DFT results

monolayer of MoS2, then modified (S replaced by 2 O: 5.7 per nm²), recoil ejection of SO3 from the surface, kick along the outward normal to the group SO3 as a whole with ligands that it shared with its neighbours, which has 1 S-O and 1 O-Mo bonds to the surface and whose S lies 0.71 Å below the highest atom, 1.40 nm² cell at 0 K by RPBE on r2SCAN geometries (remark: not checked against measurements) => frozen-atom removal energy (to take neutral SO3 far away with every atom frozen) 1.91 eV
clean rutile SnO2(110) surface, recoil ejection of O from the surface, kick 25° from the outward normal at a random open azimuth to the O atom, which has 2 O-Sn bonds to the surface and is outermost, 1.29 nm² cell at 0 K by PBEsol on r2SCAN geometries (remark: not checked against measurements; not converged with the k-mesh) => frozen-atom removal energy (to take neutral O far away with every atom frozen) 5.63 eV
fluorinated anatase TiO2(101), with 5.2 terminal F and 5.2 bridging F per nm², recoil ejection of TiF from the surface, kick along the outward normal to the group TiF as a whole with ligands that it shared with its neighbours, which has 5 Ti-O and 1 F-Ti bonds to the surface and whose Ti lies 2.80 Å below the highest atom, 1.16 nm² cell at 0 K by r2SCAN+rVV10 on r2SCAN geometries (remark: not checked against measurements) => frozen-atom removal energy (to take neutral TiF far away with every atom frozen) 18.81 eV
hydroxylated m-HfO2(-111) (terminal OH: 2.3 nm⁻², bridging OH: 2.3 nm⁻²) with 3.1 nm⁻² Cl replacing OH, recoil ejection of Hf from the surface, kick along the outward normal to the Hf atom, which has 5 Hf-O and 2 Hf-Cl bonds to the surface and lies 1.83 Å below the highest atom, 1.31 nm² cell at 0 K by RPBE on r2SCAN geometries (remark: not checked against measurements) => frozen-atom removal energy (to take neutral Hf far away with every atom frozen) 22.02 eV
pristine Ge(100) in the p(2×2) buckled-dimer reconstruction after an uptake of 4.7 F atoms nm⁻², recoil ejection of GeF from the surface, kick along the outward normal to the group GeF as a whole, which has 3 Ge-Ge bonds to the surface and whose Ge lies 1.64 Å below the highest atom, 1.28 nm² cell at 0 K by PBEsol on r2SCAN geometries (remark: the same calculation in r2SCAN missed its lab check on differences between elements' cohesive energies) => frozen-atom removal energy (to take neutral GeF far away with every atom frozen) 4.64 eV
α-cristobalite SiO2(101) at a coverage of 4.9 F/nm², recoil ejection of SiF from the surface, kick 50° from the outward normal at a random open azimuth to the group SiF as a whole, which has 3 Si-O bonds to the surface and whose Si lies 1.45 Å below the highest atom, 1.63 nm² cell at 0 K by r2SCAN+rVV10 on r2SCAN geometries (remark: not checked against measurements) => frozen-atom removal energy (to take neutral SiF far away with every atom frozen) 16.32 eV
initially bare Al(111), then modified (added H: 4.8 per nm²), recoil ejection of AlH from the surface, kick along the outward normal to the group AlH as a whole, which has 3 Al-Al and 2 Al-H bonds to the surface and whose Al lies 1.49 Å below the highest atom, 0.83 nm² cell at 0 K by PBEsol on r2SCAN geometries (remark: the same calculation in r2SCAN missed its lab check on differences between elements' cohesive energies) => frozen-atom removal energy (to take neutral AlH far away with every atom frozen) 3.78 eV
In0.5Ga0.5As(110) surface without adsorbates, recoil ejection of In from the surface, kick along the outward normal to the In atom, which has 3 In-As bonds to the surface and lies 0.71 Å below the highest atom, 1.46 nm² cell at 0 K by RPBE on r2SCAN geometries (remark: not checked against measurements) => frozen-atom removal energy (to take neutral In far away with every atom frozen) 4.43 eV
pristine Si(100) in the p(2×2) buckled-dimer reconstruction after an uptake of 1.7 Br atoms nm⁻², recoil ejection of Br from the surface, kick along the outward normal to the Br atom, which has 1 Br-Si bond to the surface and is outermost, 1.18 nm² cell at 0 K by r2SCAN+rVV10 on r2SCAN geometries (remark: the same calculation in r2SCAN missed its lab check on differences between elements' cohesive energies) => frozen-atom removal energy (to take neutral Br far away with every atom frozen) 3.76 eV
initially bare amorphous InGaZnO4, then modified (O replaced by 2 F: 0.9 per nm²), recoil ejection of InF from the surface, kick along the outward normal to the group InF as a whole with ligands that it shared with its neighbours, which has 3 In-O and 1 F-Ga bonds to the surface and whose In lies 1.10 Å below the highest atom, 1.16 nm² cell at 0 K by HSE06 on r2SCAN geometries (remark: not checked against measurements; a learned potential made the glass) => frozen-atom removal energy (to take neutral InF far away with every atom frozen) 6.96 eV
ZrN(100) surface without adsorbates, recoil ejection of Zr from the surface, kick along the outward normal to the Zr atom, which has 5 Zr-N bonds to the surface and lies 0.14 Å below the highest atom, 0.84 nm² cell at 0 K by r2SCAN meta-GGA (remark: not checked against measurements; the free atom's calculated spin isn't the real one's) => frozen-atom removal energy (to take neutral Zr far away with every atom frozen) 9.71 eV
O/W(110) at a coverage of 21.2 atoms/nm², recoil ejection of O from the surface, kick along the outward normal to the O atom, which has 1 O-W bond to the surface and is outermost, 0.85 nm² cell at 0 K by RPBE on r2SCAN geometries (remark: the same calculation in r2SCAN missed its lab check on differences between elements' cohesive energies) => frozen-atom removal energy (to take neutral O far away with every atom frozen) 7.81 eV
hydroxylated MgO(111), with 13.1 bridging OH per nm², recoil ejection of OH from the surface, kick along the outward normal to the group OH as a whole, which has 3 O-Mg bonds to the surface and whose O lies 0.96 Å below the highest atom, 0.91 nm² cell at 0 K by r2SCAN meta-GGA (remark: not checked against measurements) => frozen-atom removal energy (to take neutral OH far away with every atom frozen) 6.00 eV
monoclinic-phase ZrO2 (-111), bare prior to replacing O with 2 Br (5.3 per square nanometre), recoil ejection of ZrBr2 from the surface, kick along the outward normal to the group ZrBr2 as a whole, which has 2 Zr-O and 2 Zr-Br bonds to the surface and whose Zr lies 1.93 Å below the highest atom, 1.33 nm² cell at 0 K by RPBE on r2SCAN geometries (remark: not checked against measurements) => frozen-atom removal energy (to take neutral ZrBr2 far away with every atom frozen) 9.38 eV
F/Cu(111) at a coverage of 4.6 atoms/nm², recoil ejection of Cu from the surface, kick along the outward normal to the Cu atom, which has 9 Cu-Cu and 1 Cu-F bonds to the surface and lies 1.45 Å below the highest atom, 0.66 nm² cell at 0 K by RPBE on r2SCAN geometries (remark: the same calculation in r2SCAN missed its lab check on differences between elements' cohesive energies) => frozen-atom removal energy (to take neutral Cu far away with every atom frozen) 3.28 eV
Cl/Mo(110) at a coverage of 7.2 atoms/nm², recoil ejection of Cl from the surface, kick along the outward normal to the Cl atom, which has 3 Cl-Mo bonds to the surface and is outermost, 0.84 nm² cell at 0 K by r2SCAN meta-GGA (remark: this method missed its lab check on differences between elements' cohesive energies) => frozen-atom removal energy (to take neutral Cl far away with every atom frozen) 4.16 eV
initially bare cubic TaN(100), then modified (added F: 1.3 per nm²), recoil ejection of F from the surface, kick along the outward normal to the F atom, which has 1 F-Ta bond to the surface and is outermost, 0.77 nm² cell at 0 K by r2SCAN meta-GGA (remark: not checked against measurements) => frozen-atom removal energy (to take neutral F far away with every atom frozen) 6.19 eV
H-passivated Si0.5Ge0.5(100)-2×1 (one H on every dimer atom) after an uptake of 4.9 HF/nm², recoil ejection of GeH2SiF3 from the surface, kick along the outward normal to the group GeH2SiF3 as a whole, which has 1 Ge-Si bond to the surface and whose Ge lies 1.66 Å below the highest atom, 1.22 nm² cell at 0 K by r2SCAN meta-GGA (remark: not checked against measurements) => frozen-atom removal energy (to take neutral GeH2SiF3 far away with every atom frozen) 2.81 eV
O/Ru(0001) at a coverage of 4.0 atoms/nm², recoil ejection of Ru from the surface, kick along the outward normal to the Ru atom, which has 9 Ru-Ru and 1 Ru-O bonds to the surface and lies 1.13 Å below the highest atom, 0.76 nm² cell at 0 K by RPBE on r2SCAN geometries (remark: the same calculation in r2SCAN missed its lab check on differences between elements' cohesive energies) => frozen-atom removal energy (to take neutral Ru far away with every atom frozen) 7.89 eV
diamond(100)-(2×1), with one H on each dimer atom, recoil ejection of H from the surface, kick along the outward normal to the H atom, which has 1 H-C bond to the surface and is outermost, 1.01 nm² cell at 0 K by HSE06 on r2SCAN geometries (remark: the same calculation in r2SCAN missed its lab check on differences between elements' cohesive energies) => frozen-atom removal energy (to take neutral H far away with every atom frozen) 4.70 eV
AlN(0001) with NH2 on three in four of the top Al atoms and NH3 on the rest, recoil ejection of H from the surface, kick along the outward normal to the H atom, which has 1 H-N bond to the surface and is outermost, 1.00 nm² cell at 0 K by RPBE on r2SCAN geometries (remark: not checked against measurements) => frozen-atom removal energy (to take neutral H far away with every atom frozen) 4.81 eV
rearranged form of fluorinated β-Ga2O3(010), with terminal F and bridging F, recoil ejection of O from the surface, kick along the outward normal to the O atom, which has 3 O-Ga bonds to the surface and lies 1.75 Å below the highest atom, 1.37 nm² cell at 0 K by HSE06 on r2SCAN geometries (remark: not checked against measurements) => frozen-atom removal energy (to take neutral O far away with every atom frozen) 7.76 eV
amorphous Si2N2O with 1.7 NH2, 3.4 OH and 3.4 NH per nm², recoil ejection of H from the surface, kick along the outward normal to the H atom, which has 1 H-N bond to the surface and is outermost, 1.18 nm² cell at 0 K by r2SCAN+rVV10 on r2SCAN geometries (remark: not checked against measurements; a learned potential made the glass) => frozen-atom removal energy (to take neutral H far away with every atom frozen) 5.07 eV
initially bare TiN(100), then modified (N replaced by 2 O: 5.6 per nm²), recoil ejection of O from the surface, kick along the outward normal to the O atom, which has 4 O-Ti bonds to the surface and lies 2.09 Å below the highest atom, 0.71 nm² cell at 0 K by r2SCAN+rVV10 on r2SCAN geometries (remark: not checked against measurements) => frozen-atom removal energy (to take neutral O far away with every atom frozen) 8.75 eV
bare a-Al2O3 surface, recoil ejection of O from the surface, kick along the outward normal to the O atom, which has 2 O-Al bonds to the surface and is outermost, 1.11 nm² cell at 0 K by PBEsol on r2SCAN geometries (remark: not checked against measurements; a learned potential made the glass) => frozen-atom removal energy (to take neutral O far away with every atom frozen) 8.73 eV
rearranged form of amorphous Si3N4 with NH2 and NH, then modified (added HF: 6.9 per nm²), recoil ejection of SiF2(NH2)(NH3) from the surface, kick along the outward normal to the group fragment of 1 Si, 2 F, 2 N and 5 H as a whole, which has 1 Si-N bond to the surface and whose Si lies 1.24 Å below the highest atom, 1.16 nm² cell at 0 K by r2SCAN+rVV10 on r2SCAN geometries (remark: not checked against measurements; a learned potential made the glass) => frozen-atom removal energy (to take neutral fragment of 1 Si, 2 F, 2 N and 5 H far away with every atom frozen) 6.12 eV
rearranged form of fluorinated wurtzite ZnO(10-10), with F, recoil ejection of O from the surface, kick along the outward normal to the O atom, which has 3 O-Zn bonds to the surface and lies 1.73 Å below the highest atom, 1.34 nm² cell at 0 K by RPBE on r2SCAN geometries (remark: not checked against measurements) => frozen-atom removal energy (to take neutral O far away with every atom frozen) 5.89 eV
clean m-WO3(001), recoil ejection of O from the surface, kick along the outward normal to the O atom, which has 1 O-W bond to the surface and is outermost, 1.08 nm² cell at 0 K by r2SCAN meta-GGA (remark: not checked against measurements) => frozen-atom removal energy (to take neutral O far away with every atom frozen) 7.83 eV
GaAs(100)-(2×2), ending in As-S pairs, recoil ejection of AsS from the surface, kick along the outward normal to the group AsS as a whole with ligands that it shared with its neighbours, which has 2 As-Ga and 2 S-Ga bonds to the surface and whose As is outermost, 1.28 nm² cell at 0 K by r2SCAN+rVV10 on r2SCAN geometries (remark: not checked against measurements) => frozen-atom removal energy (to take neutral AsS far away with every atom frozen) 7.39 eV
bare tetragonal SrTiO3(001), SrO-ended, recoil ejection of Sr from the surface, kick along the outward normal to the Sr atom, which has 8 Sr-O bonds to the surface and lies 0.19 Å below the highest atom, 1.21 nm² cell at 0 K by RPBE on r2SCAN geometries (remark: not checked against measurements) => frozen-atom removal energy (to take neutral Sr far away with every atom frozen) 9.10 eV